CaAg2Ga in R-3m
functional: PBEsol
K0: 44 GPa

PbCd3Se3Te in Pmm2, -1.5% biaxial strain in the (010) plane
functional: PBEsol
minimum optical phonon frequency ω_min at the Γ point (imaginary modes negative): 18.96 cm-1
average high-frequency dielectric constant: 7.882
mean long-wavelength refractive index: 2.807

SrCaCd in P4/nmm
functional: mBEEF
volume per atom: 39 Å³/atom

Ti2ZnSi in P4/mmm
functional: SevenNet-0 (machine-learned potential)
volume per atom: 15 Å³/atom

TiAg3 in I4/mmm
functional: EAM (force field)
highest Γ-point phonon frequency of the simulation cell: 223.0 cm-1

Cd2Zn2STe2Se in Pm
functional: HSE06
calculated energy band gap: 1.0 eV

Ba2La4SO7 in R3m
functional: r²SCAN
minimum optical phonon frequency ω_min at the Γ point (imaginary modes negative): 49.92 cm-1

InGaY2N4 in R3m, +2.4% uniaxial strain along [11-20]
functional: HSE06
calculated energy band gap: 1.6 eV

stannite CuZn2InS4 in I-42m
functional: TM
calculated Eg^dir: 0.954 eV

LaPdMnGe2 in I-4m2, at 20 GPa
functional: r²SCAN
remark: doubtful; without LO-TO splitting
highest-frequency Γ mode without LO–TO splitting: 289 cm-1

Ti4ZnPd in Cmmm
functional: PET-OMat-S (machine-learned potential)
formation enthalpy: -0.3 eV atom⁻¹

Sr6ZrO8 in Fm-3m, at 4 GPa
functional: LDA
calculated energy band gap: 3.8 eV

NbZrW in Imma
functional: HSE06
minimum optical phonon frequency ω_min at the Γ point (imaginary modes negative): 57.01 cm-1

Y2Sc2O in P4/mmm
functional: PBEsol
N(E) within ~0.2 eV of EF: 1.076 states/eV per atom
isotropic shear modulus μ (Hill approximation): 46.63 GPa
aggregate Young's modulus Y (VRH): 115.7 GPa
elastic stiffness constant C11: 107.4 GPa
elastic stiffness constant C12: 39.19 GPa
elastic stiffness constant C13: 60.86 GPa

Hg3SeTe2 in I-4m2, -1.5% uniaxial strain along [100]
functional: PET-OMAD-S (machine-learned potential)
minimum optical phonon frequency ω_min at the Γ point (imaginary modes negative): 12.65 cm-1

CaZnO2 in Pnma
functional: r²SCAN
average electron effective mass: 0.36 m_0

Rb3K3Te2F2 in Fmmm
functional: r²SCAN+D3(BJ)-ATM
average high-frequency dielectric constant: 3.411
mean long-wavelength refractive index: 1.847

RhCu2 in P-62m
functional: PBEsol+DMFT
largest long-lived d-shell local moment in the paramagnetic state: 0.239 μB
largest unscreened (instantaneous) d-shell local moment: 1.191 μB
quasiparticle mass enhancement: 1.274

c-trizirconium tetranitride, +2% biaxial strain in the (001) plane
functional: Hartree-Fock
calculated energy band gap: 8.6 eV
experimental value: unstrained Zr3N4 (cubic (c-Zr3N4), I-43d): band gap 1.6 eV

ordered Ta0.8Nb0.2W in P4/mmm
functional: r²SCAN+SOC
formation enthalpy: -0.1 eV atom⁻¹

MnP-type palladium monosilicide
functional: PET-OMat-S (machine-learned potential)
minimum optical phonon frequency ω_min at the Γ point (imaginary modes negative): 81.72 cm-1

Pt2Ni2AgIrAl6 in I4mm
functional: LDA
remark: doubtful: it includes the strain energy of another functional's geometry
formation enthalpy: -0.7 eV atom⁻¹

CuSn2GaO4 in C2/m, +3% uniaxial strain along [001]
functional: HSE06
a-axis lattice constant: 11.83 Å
lattice parameter b: 3.226 Å
c lattice constant: 6.333 Å
density: 6.123 g cm⁻³
⟨dNN⟩: 1.966 Å
minimum first-shell distance around Ga: 1.908 Å

BaIn2 in Imma, +0.75% biaxial strain in the (001) plane
functional: MACE-MPA-0 (machine-learned potential)
volume per atom: 33 Å³/atom